Calculated properties

Within HSE06 (relaxed in HSE06), a-InGaZnO (In:Ga:Zn = 4:2:3) with one O atom replaced by N (at an O site with original In–O bond lengths of 2.05, 2.10 and 2.11 Å) (remark: a learned potential made the glass; not checked against measurements, and a related check on crystals missed; one site in one model) is found to have a correlation energy U of 0.94 eV.
Within HISS, the N dopant at the O site of amorphous In-Zn-O with cation ratio In:Zn = 2:1 (at an O position whose bonds to In were 2.10, 2.18, 2.26 and 2.26 Å long before the defect was created) (remark: a learned potential made the glass; not checked against measurements, and a related check on crystals missed; a single hole may be bound too weakly; one site in one model) is found to have a correlation energy U of -0.36 eV.
a single N-for-O substitution in a low-density model of amorphous InGaZnO₄ at 4.75 g/cm³ (O site, defect-free cell: d(O–Ga) = 1.88 Å, d(O–Zn) = 2.01 Å, d(O–In) = 2.26, 2.45 Å) was studied in hybrid DFT (HSE06) (remark: a learned potential made the glass; not checked against measurements, and a related check on crystals missed; a single hole may be bound too weakly; one site in one model), where its correlation energy U equals -0.71 eV.
Within TASK, V_Si near the SiO₂/Si(110) interface (2.9 Å deep on the Si side of interface 1, 4 Si bonds at the site) (remark: one site in one model; a nearby site is lower; a lower state of another sort isn't counted; the same calculation in HSE06 missed its lab check) is found to have a spacing of the (q/q−1) and (q+1/q) charge transition levels, U_eff = ε(q/q−1) − ε(q+1/q), at q = 0 of 0.82 eV and a spacing of the (q/q−1) and (q+1/q) charge transition levels, U_eff = ε(q/q−1) − ε(q+1/q), at q = -1 of 0.36 eV.
a C vacancy near the interface of SiO2 on the polar faces of 4H-SiC (3.1 Å into the 4H-SiC from interface 2, the C face, (000-1), of 4H-SiC against SiO2, at a site bonded to 4 Si) was studied in HISS (remark: one site in one model; the carrier is trapped on other atoms nearby; the same calculation in HSE06 missed its lab check), where its spacing of the (q/q−1) and (q+1/q) charge transition levels, U_eff = ε(q/q−1) − ε(q+1/q), at q = +1 equals 0.20 eV, its spacing of the (q/q−1) and (q+1/q) charge transition levels, U_eff = ε(q/q−1) − ε(q+1/q), at q = 0 equals 1.14 eV and its spacing of the (q/q−1) and (q+1/q) charge transition levels, U_eff = ε(q/q−1) − ε(q+1/q), at q = -1 equals 0.29 eV.
Within DD-PBE0, the N dopant at the O site of amorphous In-Zn-O with cation ratio In:Zn = 1:1 (at an O position whose bonds to In were 2.08, 2.09, 2.26 and 2.33 Å long before the defect was created) (remark: a learned potential made the glass; not checked against measurements, and a related check on crystals missed; a single hole may be bound too weakly; one site in one model; includes a lasting rearrangement of the glass) is found to have a correlation energy U of -0.01 eV.
Within DFT (r2SCAN), O interstitial in 1:1:2 (In:Ga:Zn) amorphous In-Ga-Zn oxide (site whose relaxed q = 0 state is a peroxy group, bonds in Å: first O to Ga 1.94, Zn 1.98 and Zn 2.24, second O to Zn 2.09 and 2.22) (remark: a learned potential made the glass; not checked against measurements, and a related check on crystals missed; a single hole may be bound too weakly; one site in one model) is found to have a correlation energy U of 0.03 eV.
Within HSE06 (relaxed in HSE06), interstitial O in amorphous Ga-Zn oxide (Ga:Zn = 2:1) (at a site where it rests at charge 0 as a peroxide ion, with O bonded to Ga at 1.85 Å, Ga at 1.97 Å, and O bonded to Zn at 2.03 Å, Ga at 2.13 Å) (remark: a learned potential made the glass; not checked against measurements, and a related check on crystals missed; one site in one model) is found to have a correlation energy U of -1.38 eV.
Within hybrid DFT (HSE06), interstitial O near the interface of amorphous HfO2 on amorphous SiO2 (1.8 Å into the amorphous HfO2 from interface 2, bonded to 4 Hf at charge +2, bonded to 2 Hf + 1 Si at charge -2) (remark: one site in one model; includes a wider rearrangement of the stack; the defect moves or rebonds away from this site; not converged with the cell's size; its depth differs with its charge; this method missed its lab check) is found to have a spacing of the (q/q−1) and (q+1/q) charge transition levels, U_eff = ε(q/q−1) − ε(q+1/q), at q = -1 of -1.02 eV.
Within DFT (r2SCAN), interstitial oxygen near the interface between amorphous SiO₂ and the underlying amorphous InGaZnO₄ (z = 3.0 Å into a-InGaZnO₄ (z = 0 at interface 2), bonding neighbors: q = +1, 1 In + 1 O, and q = -2, 3 In) (remark: one site in one model; includes a wider rearrangement of the stack; not converged with the cell's size; its depth differs with its charge; the same calculation in HSE06 missed its lab check) is found to have a spacing of the (q/q−1) and (q+1/q) charge transition levels, U_eff = ε(q/q−1) − ε(q+1/q), at q = -1 of -1.33 eV.
a-InGaZnO (In:Ga:Zn = 3:2:1) with one O atom replaced by N (at an O site originally bonded to Ga at 1.88 Å, Zn at 2.15 Å, In at 2.17 Å, Ga at 2.25 Å) was studied in HSE06 (relaxed in HSE06) (remark: a learned potential made the glass; not checked against measurements, and a related check on crystals missed; one site in one model), where its correlation energy U equals 0.05 eV.
H interstitial near the interface of coherent Si₀.₅Ge₀.₅ on Si(001) (7.4 Å inside Si₀.₅Ge₀.₅ from interface 1, neighbours 1 Ge + 1 Si (charge +1) and 1 Si (charge -1)) was studied in HISS (remark: one site in one model; the same calculation in HSE06 missed its lab check), where its spacing of the (q/q−1) and (q+1/q) charge transition levels, U_eff = ε(q/q−1) − ε(q+1/q), at q = 0 equals -0.73 eV.
Within DFT (r2SCAN), an N vacancy in the interfacial region of pseudomorphic Al₀.₂₅Ga₀.₇₅N on GaN(0001) (1.6 Å into the Al0.25Ga0.75N from interface 2, the N face, (000-1), of GaN against Al0.25Ga0.75N, at a site bonded to 1 Al + 3 Ga) (remark: one site in one model; the same calculation in HSE06 missed its lab check) is found to have a spacing of the (q/q−1) and (q+1/q) charge transition levels, U_eff = ε(q/q−1) − ε(q+1/q), at q = +2 of -0.03 eV, a spacing of the (q/q−1) and (q+1/q) charge transition levels, U_eff = ε(q/q−1) − ε(q+1/q), at q = +1 of 2.60 eV and a spacing of the (q/q−1) and (q+1/q) charge transition levels, U_eff = ε(q/q−1) − ε(q+1/q), at q = 0 of 0.25 eV.
O interstitial in 5:1:6 (In:Ga:Zn) amorphous In-Ga-Zn oxide (peroxide dumbbell when relaxed at charge 0, O–Zn 2.04 Å and O–In 2.22 Å at one end, O–In 2.36/2.44/2.47 Å at the other) was studied in HISS (remark: a learned potential made the glass; not checked against measurements, and a related check on crystals missed; a single hole may be bound too weakly; one site in one model; includes a lasting rearrangement of the glass), where its correlation energy U equals -0.91 eV.
Within DD-PBE0, interstitial molecular O₂ in amorphous In-Ga-Zn-O with In:Ga:Zn of 10:1:1 (void-adjacent site where it sits as triplet O₂ in charge state 0, one O not bonded to any metal, the other bonded to In at 2.43 Å) (remark: a learned potential made the glass; not checked against measurements, and a related check on crystals missed; one site in one model) is found to have a correlation energy U of 0.33 eV.
Within HISS, an S vacancy near the interface of h-BN on monolayer MoS2 (1.5 Å into the monolayer MoS2 from interface 2, at a site bonded to 3 Mo) (remark: one site in one model; includes a wider rearrangement of the stack; not converged with the cell's size; a broken-symmetry spin state; the same calculation in HSE06 missed its lab check) is found to have a spacing of the (q/q−1) and (q+1/q) charge transition levels, U_eff = ε(q/q−1) − ε(q+1/q), at q = 0 of 1.15 eV and a spacing of the (q/q−1) and (q+1/q) charge transition levels, U_eff = ε(q/q−1) − ε(q+1/q), at q = -1 of 0.90 eV.
Within HISS, an interstitial O2 molecule in amorphous In-Ga oxide (In:Ga = 1:1) (at a site beside a void where it rests at charge 0 as a triplet O2 molecule, with O bonded to In at 2.43 Å, and O bonded to In at 2.42 Å) (remark: a learned potential made the glass; not checked against measurements, and a related check on crystals missed; one site in one model) is found to have a correlation energy U of 0.90 eV.
Within DFT (r2SCAN), interstitial O in non-crystalline In₂O₃ (where at net charge 0 the defect is a peroxide dumbbell, its two O ends bound to In at 2.13/2.21 Å and 2.18/2.28 Å respectively) (remark: a learned potential made the glass; not checked against measurements, and a related check on crystals missed; a single hole may be bound too weakly; one site in one model) is found to have a correlation energy U of -0.51 eV.
interstitial O in amorphous In-Ga-Zn oxide (In:Ga:Zn = 4:1:1) (at a site where it rests at charge 0 as a peroxide ion, with O bonded to In at 2.12 Å, Ga at 2.18 Å, and O bonded to Zn at 1.97 Å, In at 2.12 Å) was studied in hybrid DFT (HSE06) (remark: a learned potential made the glass; not checked against measurements, and a related check on crystals missed; a single hole may be bound too weakly; one site in one model; includes a lasting rearrangement of the glass; a lower form of another sort isn't counted), where its correlation energy U equals -0.70 eV.
a Si vacancy near the interface of HfO2/SiO2 on Si0.75Ge0.25(001) strained to Si (1.7 Å into the Si0.75Ge0.25 from interface 1, the upper (001) face of Si0.75Ge0.25 against SiO2, at a site bonded to 1 Ge + 3 Si) was studied in TASK (remark: one site in one model; a nearby site is lower; a lower state of another sort isn't counted; includes a wider rearrangement of the stack; the same calculation in HSE06 missed its lab check), where its spacing of the (q/q−1) and (q+1/q) charge transition levels, U_eff = ε(q/q−1) − ε(q+1/q), at q = 0 equals 0.57 eV.
Within hybrid DFT (HSE06), H_i near the Si₃N₄/GaN interface, both polar faces of GaN (N-face GaN(0001̄)/a-Si₃N₄ interface 2, 0.9 Å inside the Si₃N₄, first shell of 1 N for defect charge +1 and 1 Si for -1) (remark: one site in one model; this method missed its lab check) is found to have a spacing of the (q/q−1) and (q+1/q) charge transition levels, U_eff = ε(q/q−1) − ε(q+1/q), at q = 0 of -3.68 eV.
the O₂ interstitial in amorphous Ga-Zn oxide with a cation ratio of Ga:Zn = 1:1 (site bordering a void, geometry at charge 0: spin-triplet O₂, both O atoms without metal bonds) was studied in DFT (r2SCAN) (remark: a learned potential made the glass; not checked against measurements, and a related check on crystals missed; one site in one model), where its correlation energy U equals 0.32 eV.
interstitial O in non-crystalline Ga₂O₃ (where at net charge 0 the defect is a peroxide dumbbell, its two O ends bound to Ga at 1.89/2.02 Å and 1.88/2.05 Å respectively) was studied in HSE06 (relaxed in HSE06) (remark: a learned potential made the glass; not checked against measurements, and a related check on crystals missed; one site in one model), where its correlation energy U equals -1.13 eV.
Within hybrid DFT (HSE06), a-InGaZnO (In:Ga:Zn = 3:1:2) with one O atom replaced by N (original local environment of the O site: 2 Zn at 1.93 and 2.22 Å, 2 In at 2.17 and 2.26 Å) (remark: a learned potential made the glass; not checked against measurements, and a related check on crystals missed; a single hole may be bound too weakly; one site in one model) is found to have a correlation energy U of 0.10 eV.
a Ga vacancy near the interface of Al2O3 on GaN(0001) (in GaN, 4.2 Å from interface 2 (GaN (0001̄), N face, against Al₂O₃), 4 N neighbours) was studied in hybrid DFT (HSE06) (remark: one site in one model; the defect moves or rebonds away from this site; includes a wider rearrangement of the stack; not converged with the cell's size; an unsure charge correction; this method missed its lab check), where its spacing of the (q/q−1) and (q+1/q) charge transition levels, U_eff = ε(q/q−1) − ε(q+1/q), at q = +3 equals 1.03 eV.
Within DFT (r2SCAN), the N dopant at the O site of amorphous In-Zn-O with cation ratio In:Zn = 1:2 (O site originally coordinated by three Zn at 1.92, 1.99 and 2.08 Å and one In at 2.10 Å) (remark: a learned potential made the glass; not checked against measurements, and a related check on crystals missed; a single hole may be bound too weakly; one site in one model) is found to have a correlation energy U of -0.37 eV.
an interstitial O2 molecule in amorphous In-Ga-Zn oxide (In:Ga:Zn = 2:1:1) (at a site beside a void where it rests at charge 0 as a triplet O2 molecule, with O bonded to Zn at 2.43 Å, and O bonded to no metal) was studied in DD-PBE0 (remark: a learned potential made the glass; not checked against measurements, and a related check on crystals missed; one site in one model), where its correlation energy U equals -0.72 eV.
interstitial hydrogen near the SiO₂-on-Si₀.₅Ge₀.₅(001) interface, Si₀.₅Ge₀.₅ strained to Si (5.6 Å deep in the amorphous SiO₂ measured from interface #1, number of bonds: 1 to O for charge +1 e, 1 to Si for charge -1 e) was studied in hybrid DFT (HSE06) (remark: one site in one model; its depth differs with its charge; this method missed its lab check), where its spacing of the (q/q−1) and (q+1/q) charge transition levels, U_eff = ε(q/q−1) − ε(q+1/q), at q = 0 equals -1.31 eV.
Within DD-PBE0, amorphous indium gallium oxide (In:Ga = 3:1 in atomic ratio) with interstitial oxygen (where at net charge 0 the defect is a peroxide dumbbell, its two O ends bound to In at 2.09/2.23 Å and 2.20/2.22 Å respectively) (remark: a learned potential made the glass; not checked against measurements, and a related check on crystals missed; a single hole may be bound too weakly; one site in one model) is found to have a correlation energy U of -0.80 eV.
a-InGaZnO (In:Ga:Zn = 2:2:1) with one O atom replaced by N (four-coordinate oxygen site, bonds of 2.12, 2.19 and 2.25 Å to In and 2.13 Å to Zn before the defect is introduced) was studied in HISS (remark: a learned potential made the glass; not checked against measurements, and a related check on crystals missed; a single hole may be bound too weakly; one site in one model), where its correlation energy U equals -0.34 eV.